Simulation summary

At the DFT (PBEsol) level, Ta3Pd in #223 (remark: doubtful: the average over energy may be far from the value at the Fermi level itself, and can even change the other way) shows a density of states within about 0.4 eV of the Fermi level of 0.990 states/eV per atom. According to HISS, a tellurium atom occupying a sulfur lattice site in NbMoSSe3 in #25 (1 in 4) has a density of states within about 0.4 eV of the Fermi level of 0.246 states/eV per atom. At the HSEsol level, a neutral strontium-on-gold antisite defect in Sr2Pt3AuAs4 in #115 (40-atom cell) shows a density of states within about 0.4 eV of the Fermi level of 0.280 states/eV per atom. According to DFT (PBEsol), Mn substituting for Ti (site 1 of 2) in Ti4ZnInO2 in P-6m2 (1 in 16) has a density of states within about 0.4 eV of the Fermi level of 0.640 states/eV per atom, a spin polarisation near the Fermi level of -1.08 %, a net spin moment of the cell of 3.481 μB and a largest spin moment on one atom of 3.312 μB. According to BEEF-vdW, Ti6N in #162 has a density of states within about 0.4 eV of the Fermi level of 0.992 states/eV per atom. At the v2-sregTM level, a neutral aluminum-on-cobalt antisite defect in Zr3Co2PdAl3 in #157 (27-atom cell) shows a density of states within about 0.4 eV of the Fermi level of 0.502 states/eV per atom. At the r2SCAN+rVV10 level, a neutral native carbon interstitial in Hf6NbC7 in #166 (42-atom cell) shows a density of states within about 0.4 eV of the Fermi level of 0.190 states/eV per atom. According to vdW-DF-cx, MgPtAl in #62 has a density of states within about 0.4 eV of the Fermi level of 0.342 states/eV per atom. According to DFT (PBEsol), BaAg6P2 in #123 has a density of states within about 0.4 eV of the Fermi level of 0.287 states/eV per atom. According to r2SCAN+SOC, Al substituting for Ge (next to 1 Si and 3 Sn) in Sn7Ge2Si5 in R3m (1 in 6) has a density of states within about 0.4 eV of the Fermi level of 0.100 states/eV per atom. At the r2SCAN meta-GGA level, La2Ni2SbP in P-6m2 shows a density of states within about 0.4 eV of the Fermi level of 0.517 states/eV per atom. According to HSE06 hybrid DFT, a neutral yttrium-site vacancy (next to 8 Pt, 2 Sc and 4 Y) in Y5ScPt6 in #12 (24-atom cell) has a density of states within about 0.4 eV of the Fermi level of 0.505 states/eV per atom. At the DFT-LDA level, Zr5GeSb3 in P63/mcm shows a density of states within about 0.4 eV of the Fermi level of 0.491 states/eV per atom. At the DFT-LDA level, a potassium atom occupying a hafnium lattice site in Hf2Ge in #140 (1 in 16) shows a density of states within about 0.4 eV of the Fermi level of 0.680 states/eV per atom. At the r2SCAN meta-GGA level, a germanium atom occupying an aluminum lattice site in Ca4Zn2Al in #166 (1 in 4) shows a density of states within about 0.4 eV of the Fermi level of 0.647 states/eV per atom. According to TM, a neutral magnesium-on-gallium antisite defect (3-fold site) in Mg2La3Ga9 in #12 (28-atom cell) has a density of states within about 0.4 eV of the Fermi level of 0.390 states/eV per atom. According to r2SCAN meta-GGA, La2ScPd4Si3 in #21 has a density of states within about 0.4 eV of the Fermi level of 0.600 states/eV per atom. According to r2SCAN meta-GGA, Fe substituting for Cu (site 1 of 3) in Ag5Cu3 in P4mm (1 in 12) has a density of states within about 0.4 eV of the Fermi level of 0.328 states/eV per atom, a spin polarisation near the Fermi level of -15.85 %, a net spin moment of the cell of 3.212 μB and a largest spin moment on one atom of 3.150 μB. According to vdW-DF3-opt2, a neutral calcium-site vacancy (13-fold site) in Ca3Cu4Si2 in #12 (27-atom cell) has a density of states within about 0.4 eV of the Fermi level of 0.475 states/eV per atom. At the HSE06 hybrid DFT level, Ga substituting for Si (8-fold site) in LaRh6Si4 in P-6m2 (1 in 12) shows a density of states within about 0.4 eV of the Fermi level of 0.267 states/eV per atom. At the HISS level, a neutral Pt-on-Y antisite in Y2PtPd5 in Pbam (32-atom cell) shows a density of states within about 0.4 eV of the Fermi level of 0.309 states/eV per atom. According to MS-PBEl, Y6BiO12 in R-3 (remark: doubtful: a reported test of magnetic order or of stability may not show what is said of it) has a density of states within about 0.4 eV of the Fermi level of 0.570 states/eV per atom. According to r2SCAN meta-GGA, PdCuZnAl in #99 has a density of states within about 0.4 eV of the Fermi level of 0.259 states/eV per atom. According to r2SCAN meta-GGA, a neutral Ta-on-W antisite (site 2 of 2) in TaW4N5 in P-6m2 (40-atom cell) has a density of states within about 0.4 eV of the Fermi level of 0.417 states/eV per atom.